| Crystal | Space group | System | Method | Remark | Result |
|---|---|---|---|---|---|
| CaO4Zn3 | R-3m, No. 166 | - | MACE-MPA-0+D3(BJ) (machine-learned potential) | - | GH 54.73 GPa; polycrystalline Young's modulus (Hill) 147.3 GPa; stiffness matrix element C11 242.7 GPa; stiffness matrix element C12 128.4 GPa; stiffness matrix element C13 107.6 GPa; stiffness matrix element C33 262.9 GPa |
| BeHgMnSe3 | Imm2, No. 44 | - | LDA | not the ground state | total magnetic moment per atom 0.8 μ_B/atom |
| Cs2TeSOF4 | Cm | - | GGA-PBEsol | - | elastic Debye temperature θD 128.6 K |
| TiHf2B6 | P6/mmm | - | r2SCAN-L | - | N(E) within ~0.2 eV of EF 0.118 states/eV per atom |
| stannite-type CuInMn2Se4 | - | -1.5% biaxial strain parallel to (001) | AM05 | - | total magnetic moment per atom 0.0 μ_B/atom |
| AsIn6N2P2Sb | P1, No. 1 | - | r²SCAN | without LO-TO splitting | highest phonon wavenumber at q = 0 (without LO–TO splitting) 513 cm⁻¹ |
| F5Li2Sc | Immm, No. 71 | under an applied pressure of 6 GPa | GGA-PBEsol | - | volume per atom 12 Å³/atom |
| O4Ra3Se2Sr3 | P-1, No. 2 | - | r²SCAN | - | density ρ 5.855 g/cm3; average nearest-neighbour interatomic distance 2.576 Å; a-axis lattice constant 6.645 Å; b-axis lattice constant 6.934 Å; lattice parameter c 7.905 Å; average distance from the Se site to its 6 nearest neighbors 3.349 Å |
| SrScPO | Pmc21 | - | MACE-MPA-0+D3(BJ) (machine-learned potential) | - | ΔHf -2.2 eV atom⁻¹ |
| Cs2InAs | Amm2 | - | GGA-PBEsol | without LO-TO splitting | highest phonon wavenumber at q = 0 (without LO–TO splitting) 176 cm⁻¹ |
| Ga5IrLa | P4/mmm, No. 123 | - | r²SCAN | without LO-TO splitting | highest phonon wavenumber at q = 0 (without LO–TO splitting) 223 cm⁻¹ |
| Si2TiZr | P21/m, No. 11 | - | HSE | doubtful: it includes the strain energy of another functional's geometry | ΔHf -0.9 eV atom⁻¹ |
| Cs4SeS5 | Cm | - | GGA-PBEsol | - | polycrystalline shear wave velocity 1.374 km s⁻¹; elastic Debye temperature θD 141.7 K |
| Ag2AlCu2 | I4/mmm, No. 139 | - | GGA-PBEsol | - | product of resistivity and electron mean free path along the c direction 12.59 10⁻¹⁶ Ω m² |
| Sc2TeSe | P-6m2 | - | PET-OMAD-S (machine-learned potential) | - | wavenumber of the lowest-lying optical phonon at the Brillouin zone centre (negative if imaginary) 130.6 cm⁻¹ |
| AgCl6GeTl | P312, No. 149 | - | AM05 | - | volume per atom 29 Å³/atom |